Computed values

reaction Co(acac)2* → Co(CH3C(O)CHC(CH2)O)(acac)* + H* on Si-terminated CoSi2(111) precovered with 2.7 N(CH3)2 per nm², 1.49 nm² cell, acac: acetylacetonate; harmonic transition-state theory on rev-vdW-DF2 (remark: this method missed its lab check on clean surfaces' barriers; may be too fast, as any rise to the separated fragments isn't counted); decadic logarithm of the forward rate coefficient in s⁻¹ at 200 °C: 4.6; decadic logarithm of the forward rate coefficient in s⁻¹ at 300 °C: 5.9; decadic logarithm of the forward rate coefficient in s⁻¹ at 400 °C: 6.8; log10 of the reactive sticking probability at 300 °C, assuming no blocking by the layer: -0.2
decomposition of SiBrI* into SiI* and Br* over Si/Ti-terminated TiSi₂(131) in the C54 phase (lattice constants ordered a < b < c); harmonic transition-state theory on optB88-vdW//rev-vdW-DF2 (remark: the same calculation in rev-vdW-DF2 missed its lab check on barriers; a bond is so stretched that an adsorbate may be little more than its pieces; further bonds break past the saddle); decadic logarithm of the forward rate coefficient in s⁻¹ at 200 °C: 12.0; decadic logarithm of the forward rate coefficient in s⁻¹ at 300 °C: 12.1; decadic logarithm of the forward rate coefficient in s⁻¹ at 400 °C: 12.1